Calculations on the gas-phase reaction SbF3 + NH3 → SbF2(NH2) + HF with PBE0-D3(BJ) yield an absolute wavenumber of the transition state's imaginary normal mode of 557 cm⁻¹, a r‡(N···H), breaking of 1.286 Å, a r‡(Sb···F), breaking of 2.429 Å, a d(F-H) of the forming bond in the transition state of 1.134 Å and a d(Sb-N) of the forming bond in the transition state of 2.104 Å. Calculations on the V_Zr defect in hafnium zirconate (space group Pc, #7) (net spin 0 μB at charge -2 and 1 μB at charge -3, in a metastable form at charge -3) with DD-r2SCAN (remark: a lower electronic state was found; one charge is never the lowest (negative U); from an extrapolated curve; such values missed their lab check) yield a relaxation energy in charge state -3, from the equilibrium geometry of charge state -2 of 4.64 eV. Calculations on an adlayer of Cp on Si-terminated C49-TiSi2(021) (axes a < c < b) (1.36 nm² cell) with rev-vdW-DF2 yield a work function Φ at 2.9 nm⁻² of 4.08 eV, a Δq_Bader per adsorbate (mean, negative for electron gain) at 2.9 nm⁻² of -0.85 e, a work function Φ at 4.4 nm⁻² of 4.22 eV, a Δq_Bader per adsorbate (mean, negative for electron gain) at 4.4 nm⁻² of -0.89 e, a work function Φ at 5.2 nm⁻² of 4.07 eV and a Δq_Bader per adsorbate (mean, negative for electron gain) at 5.2 nm⁻² of -0.62 e. Calculations on gaseous Co(MeCp)(CO) (name: carbonyl(methylcyclopentadienyl)cobalt) with ωB97M-V//ωB97X-D3(BJ) (remark: spin-contaminated) yield a contribution of cobalt 3d atomic orbitals to the molecular orbital holding the excess electron in the relaxed anion of 67 %, a contribution of cobalt 4s atomic orbitals to the molecular orbital holding the excess electron in the relaxed anion of 22 %, a contribution of carbon 2p atomic orbitals to the molecular orbital holding the excess electron in the relaxed anion of 5 % and an rms radius of the added electron's orbital at the anion equilibrium geometry of 1.4 Å. Calculations on a surface Hf atom (bonded to 6 O, and to N of the adsorbate; 0.9 Å below the adsorbate-free surface's top heavy atom; one of 3 alike) beside the adsorbed product of the step HfCp(NMe2)3 → Hf(C5H5)(NMe2)2* + NMe2* on clean m-HfO2(-111) (coverage 0.76 per nm²) with PBEsol ΔSCF on r2SCAN+rVV10 geometries (remark: its lab check passed, but had no case like this; the product may have lower forms; less sure for a transition metal in a compound) yield a Hf 4f7/2 chemical shift referenced to the substrate's own Hf 4f7/2 line of -0.09 eV. Calculations on anatase TiO2 with 3 Ti replaced by Zr in a supercell of 8 formula units (one quasi-random cell, stress-free) with HSE06 on r2SCAN+rVV10 geometries (remark: the same calculation in r2SCAN+rVV10 missed its lab check; these methods wrongly put other TiO2 phases below rutile) yield a relative energy (rutile = 0) of -100.4 meV per formula unit. Calculations on the reaction Mo(PhEt)2 → Mo(PhEt)* + PhEt* (Mo(PhEt)2 = bis(ethylbenzene)molybdenum) at a full inhibitor layer of acetylacetone (enol) (bound by Hacac → C5H7O2* + ½ H2; 3.4 per nm²) on bare TiN(100) (1.78 nm² cell, gas at 10 Pa) with transition-state theory on r2SCAN+rVV10 (remark: not checked against measurements; a surface atom is drawn up, over an unknown barrier; from a constrained structure, not a true saddle; with estimated vibrations) yield a lg(A/s⁻¹) for the forward reaction of the adsorbed reactant, T = 250 °C of 12.8 and a log10[k(250 °C)/s⁻¹] for the adsorbed precursor state reacting of -62.6. Calculations on an O atom (of a hydroxyl; neighbours Zn at 1.96 Å (which has 4 O), Ga at 2.01 Å (4 O); H at 0.980 Å; 0.98 Å from the defect) at interstitial H (charge -1; as a hydroxyl; nearest metals Ga at 2.6 Å, Zn at 2.6 Å, Zn at 2.7 Å, In at 3.0 Å and Ga at 3.2 Å) in amorphous InGaZnO4 with HSE06 on r2SCAN geometries (remark: such values missed their lab check; a learned potential made the glass; it may ionize in a larger cell; metals trap two of the electrons, and in HSE06 such forms are almost never as stable as charge +1; includes a lasting rearrangement of the glass) yield a ¹⁷O quadrupolar coupling constant C_Q of 6.70 MHz and a ηQ of 0.78. With r2SCAN-D4//PBE0-D3(BJ), we obtain for the gas-phase reaction SiF3(OH) → SiF2(OH) + F a bond dissociation enthalpy at 298 K of 664.6 kJ mol⁻¹. With LAK, we obtain for O interstitial in an electrode/dielectric/electrode stack of (001)-oriented monoclinic HfO2 between Ti3AlC(001) (4.1 Å inside the electrode from interface 1, 7.5×10¹³ per cm²) (remark: one site in one model; not checked against measurements) a defect formation energy, EF set by the metal electrode, μ from the total energy of the O2 molecule of -3.85 eV. Calculations on Si(CH3)3(OC(CH3)(CHC(CH3)(O))) adsorbed on the Ir(111) surface with RPBE//rev-vdW-DF2 (remark: the same calculation in rev-vdW-DF2 missed its lab check) yield an energy of adsorption (negative = exothermic) of 0.27 eV and a formation energy ΔEf with respect to gaseous CH4, H2O, SiH4 and H2 of 7.34 eV. Calculations on heavily doped SiGe (F-43m) with 3.7% substitution of Si by Sn ([Sn] = 8.7×10²⁰ cm⁻³) (ordered alloy, periodic array of neutral dopants, at the undoped r2SCAN lattice, no spin-orbit coupling) with HSE06 on r2SCAN geometries (remark: not checked against measurements) yield a cell volume times rms matrix element of the dopant potential between conduction states separated by 1.07 Å⁻¹ and lying 0.12 eV from the band edge of 8 eV Å³.